DFT results

- (100) In5Co surface (space group I4/mcm), 6.9 Å thick layer: WC electronic density of states near the Fermi level (within about 0.4 eV) 0.709 states/eV per atom
- InCrHf2 (space group P4/mmm), neutral interstitial O, supercell of 32 atoms: HSE06 hybrid DFT electronic density of states near the Fermi level (within about 0.4 eV) 0.406 states/eV per atom
- PbCdSn2TeSe3 (space group Pmmm): HSE06 hybrid DFT electronic density of states near the Fermi level (within about 0.4 eV) 0.052 states/eV per atom
- Rh3Mg3Ge (space group R-3m), neutral missing Ge atom, supercell of 28 atoms: HSE06 hybrid DFT electronic density of states near the Fermi level (within about 0.4 eV) 0.222 states/eV per atom
- Sc6Sb2As3Te (space group C2/m), neutral missing Sc atom (next to 3 As and 3 Sb), supercell of 36 atoms: r2SCAN meta-GGA electronic density of states near the Fermi level (within about 0.4 eV) 0.236 states/eV per atom
- Al3Cu2La (space group P6/mmm), substitutional Ag on the Cu site, 1 out of 18: DFT-LDA electronic density of states near the Fermi level (within about 0.4 eV) 0.339 states/eV per atom
- AuPt2Sc3 (space group P4/mmm), substitutional Cu on the Pt site, 1 out of 8: r2SCAN+SOC electronic density of states near the Fermi level (within about 0.4 eV) 0.572 states/eV per atom
- Sn2Zn2Ca (space group P4/nmm), neutral antisite Sn on the Ca sublattice, supercell of 30 atoms: HSE06 hybrid DFT electronic density of states near the Fermi level (within about 0.4 eV) 0.213 states/eV per atom
- SnAlPt5 (space group P4/mmm), neutral Pt self-interstitial, supercell of 28 atoms: DFT (PBEsol) electronic density of states near the Fermi level (within about 0.4 eV) 0.443 states/eV per atom
- La2NiCuGe2 (space group P-6m2): r2SCAN+SOC electronic density of states near the Fermi level (within about 0.4 eV) 0.639 states/eV per atom
- ZnPd9Cr2 (space group P4/mmm): DFT (PBEsol) (remark: not the ground state) electronic density of states near the Fermi level (within about 0.4 eV) 1.160 states/eV per atom, spin polarization near the Fermi level 39.12 %, largest local magnetic moment (spin contribution) 2.704 μ_B
- NbNiAl2 (space group P4/mmm): DFT-LDA electronic density of states near the Fermi level (within about 0.4 eV) 0.412 states/eV per atom
- Ag4La3Ba (space group P4/mmm): BEEF-vdW electronic density of states near the Fermi level (within about 0.4 eV) 1.094 states/eV per atom
- ordered Zr0.5Ti0.5CuSi2 (space group P4mm), neutral missing Si atom (next to 4 Si, 2 Ti and 2 Zr), supercell of 32 atoms: r2SCAN meta-GGA electronic density of states near the Fermi level (within about 0.4 eV) 0.415 states/eV per atom
- Ni2Zr2Si3 (space group P21/m): r2SCAN+SOC electronic density of states near the Fermi level (within about 0.4 eV) 0.432 states/eV per atom
- Ga6N5Sb (space group Pm), neutral Ga vacancy (site 4 of 6), 24-atom cell: r2SCAN meta-GGA electronic density of states near the Fermi level (within about 0.4 eV) 0.291 states/eV per atom
- Pd6CoMn (space group P4/mmm), neutral interstitial O, supercell of 32 atoms: HSE06 hybrid DFT electronic density of states near the Fermi level (within about 0.4 eV) 0.450 states/eV per atom, spin polarization near the Fermi level -42.29 %, largest local magnetic moment (spin contribution) 4.392 μ_B
- Cu9Al2In (space group Immm): HSE06 hybrid DFT electronic density of states near the Fermi level (within about 0.4 eV) 0.207 states/eV per atom
- Rh2BaGe2 (space group I4/mmm), substitutional As on the Ge site, dopant: As, 10%: r2SCAN meta-GGA electronic density of states near the Fermi level (within about 0.4 eV) 0.327 states/eV per atom
- Zn11IrLa (space group P-1), neutral antisite Ir on the Zn sublattice (next to 10 Zn), supercell of 26 atoms: HSE06 hybrid DFT electronic density of states near the Fermi level (within about 0.4 eV) 0.326 states/eV per atom
- Cu4RbSe3 (space group P4/mmm): DFT-LDA electronic density of states near the Fermi level (within about 0.4 eV) 0.487 states/eV per atom
- Rh6YSi4 (space group P-6m2): DFT (PBEsol) electronic density of states near the Fermi level (within about 0.4 eV) 0.371 states/eV per atom
- D03 AlCu3, substitutional Pd on the Al site, dopant: Pd, 12.5%: HSE06 hybrid DFT electronic density of states near the Fermi level (within about 0.4 eV) 0.216 states/eV per atom
- Sr2MgIr3Sb4 (space group P-4m2), neutral Sr vacancy, 30-atom cell: DFT (PBEsol) electronic density of states near the Fermi level (within about 0.4 eV) 0.571 states/eV per atom